{"formula": "a-Si3N4 with an areal density of 4.3 per nm² for NH2 and 4.3 per nm² for NH", "case": "reaction N-H* + Ru(tmm)(CO)3 → N-Ru(CO)3(tmm·H)* (Ru(tmm)(CO)3 = tricarbonyl(trimethylenemethane)ruthenium) at a full inhibitor layer of benzotriazole (bound by benzotriazole + NH2* → C6H4N3* + NH3; 3.4 per nm²), less one molecule per cell,, A = 1.16 nm², P = 10 Pa", "xc": "transition-state theory on ωB97M-V//r²SCAN+rVV10", "remark": "not checked against measurements; from a constrained structure, not a true saddle; its edge-sharing tetrahedra may be unusually reactive; one patch of a glass that a learned potential made; the slab has a lower form; the true top may be higher; with estimated vibrations", "log10 of the rate constant of the reaction from the adsorbed state in s⁻¹ (250 °C)": -0.6}
{"formula": "clean W(110) surface", "case": "reaction Hf(NMe2)4 → Hf(NMe2)3* + NMe2* (Hf(NMe2)4 = tetrakis(dimethylamido)hafnium) at a full inhibitor layer of butyl(dimethylamino)dimethylsilane (bound by SiMe2(nBu)(NMe2) → SiC8H20N* + ½ H2; 2.0 per nm²), A = 1.48 nm², P = 10 Pa", "xc": "transition-state theory on rev-vdW-DF2//r²SCAN+rVV10", "remark": "not checked against measurements; with estimated vibrations", "log10 of the rate constant of the reaction from the adsorbed state in s⁻¹ (250 °C)": -18.0}
{"formula": "H-covered Si0.5Ge0.5(100)-(2×1) in which both atoms of every dimer carry one H each", "case": "reaction SiH4 → SiH3* + H* (opening one of the surface's Si-Ge bonds), A = 1.22 nm², P = 10 Pa", "xc": "transition-state theory on ωB97M-V//r²SCAN+rVV10", "remark": "r2SCAN+rVV10 missed its lab check on sticking probabilities; one random arrangement of the alloy; with estimated vibrations", "log10 of the rate constant of the reaction from the adsorbed state in s⁻¹ (250 °C)": -8.8}
{"formula": "clean Cu(111) surface", "case": "reaction RuO4 → RuO3* + O* at a full inhibitor layer of 1,2,4-triazole (bound by triazole → C2H2N3* + ½ H2; 5.4 per nm²), A = 1.48 nm², P = 10 Pa", "xc": "transition-state theory on rev-vdW-DF2//r²SCAN+rVV10", "remark": "not checked against measurements; from a constrained structure, not a true saddle; the inhibitors move aside, over an unknown barrier; the rate leaves out the wait in a deeper state, so may be far too fast; the top may be a constrained point on the way into the layer; with estimated vibrations", "log10 of the rate constant of the reaction from the adsorbed state in s⁻¹ (250 °C)": 7.4}